CCr$_{2}$N [R$\bar{3}$m], no spin / AM05 (remark: doubtful: it includes the strain energy of another functional's geometry) / energy relative to the FM-initialized state 59.16 meV per Cr atom
Zr4Cr2C3N3 [P4mm], no spin / PBEsol (remark: doubtful: it includes the strain energy of another functional's geometry) / energy relative to the FM-initialized state 314.7 meV per Cr atom